Calculations on Mn<sub>3</sub>Cr<sub>2</sub>Ge<sub>3</sub>O<sub>12</sub> garnet with r²SCAN+U yield a V<sub>zz</sub>(Mn) of -2.70 ×10²¹ V/m², an EFG asymmetry (Mn) of 0.47, an absolute value of the nuclear quadrupole coupling constant of manganese of 21.6 MHz, a highest ν<sub>NQR</sub>(Mn) of 6.22 MHz, a V<sub>zz</sub>(Cr) of -0.139 ×10²¹ V/m² and an EFG asymmetry (Cr) of 0.00. With r2SCAN, we obtain for triclinic Pd<sub>4</sub>Sb [#2] a V<sub>zz</sub>(Sb) of 5.40 ×10²¹ V/m², an EFG asymmetry (Sb) of 0.63, an absolute value of the nuclear quadrupole coupling constant of antimony of 70.9 MHz and a highest ν<sub>NQR</sub>(Sb) of 19.9 MHz. With r2SCAN, we obtain for Ca2BiTaO6 [P21/m] a V<sub>zz</sub>(Bi) of -39.5 ×10²¹ V/m², an EFG asymmetry (Bi) of 0.29, an absolute value of the nuclear quadrupole coupling constant of bismuth of 403 MHz, a highest ν<sub>NQR</sub>(Bi) of 66.7 MHz, a V<sub>zz</sub>(Ta) of 34.0 ×10²¹ V/m² and an EFG asymmetry (Ta) of 0.10. Calculations on rhombohedral Ba<sub>2</sub>SrPt<sub>7</sub>B<sub>2</sub> [#166] with r2SCAN yield a V<sub>zz</sub>(Ba) of -2.18 ×10²¹ V/m², an EFG asymmetry (Ba) of 0.00, an absolute value of the nuclear quadrupole coupling constant of barium of 12.4 MHz, a highest ν<sub>NQR</sub>(Ba) of 6.22 MHz, a V<sub>zz</sub>(Sr) of 11.3 ×10²¹ V/m² and an EFG asymmetry (Sr) of 0.00. Calculations on monoclinic C<sub>2</sub>H<sub>10</sub>O<sub>3</sub>S [#14] with r²SCAN+rVV10 yield a V<sub>zz</sub>(S) of -20.4 ×10²¹ V/m², an EFG asymmetry (S) of 0.42, an absolute value of the nuclear quadrupole coupling constant of sulfur of 34.3 MHz and a highest ν<sub>NQR</sub>(S) of 17.6 MHz. With r²SCAN+rVV10, we obtain for cubic Fr<sub>2</sub>KAmCl<sub>6</sub> [#225] a V<sub>zz</sub>(Fr) of -0.84 ×10²¹ V/m², an EFG asymmetry (Fr) of 0.00, a V<sub>zz</sub>(K) of 0.13 ×10²¹ V/m², an EFG asymmetry (K) of 0.00, an absolute value of the nuclear quadrupole coupling constant of potassium of 0.189 MHz and a highest ν<sub>NQR</sub>(K) of 0.095 MHz. With r²SCAN+rVV10, we obtain for triclinic K<sub>2</sub>Sb<sub>2</sub>Se<sub>5</sub> [#2] a V<sub>zz</sub>(K) of -1.46 ×10²¹ V/m², an EFG asymmetry (K) of 0.54, an absolute value of the nuclear quadrupole coupling constant of potassium of 2.14 MHz, a highest ν<sub>NQR</sub>(K) of 1.12 MHz, a V<sub>zz</sub>(Sb) of -17.4 ×10²¹ V/m² and an EFG asymmetry (Sb) of 0.55. With r2SCAN, we obtain for orthorhombic ZnGaON [#26] a V<sub>zz</sub>(N) of -2.33 ×10²¹ V/m², an EFG asymmetry (N) of 0.44, an absolute value of the nuclear quadrupole coupling constant of nitrogen of 1.15 MHz and a highest ν<sub>NQR</sub>(N) of 0.989 MHz.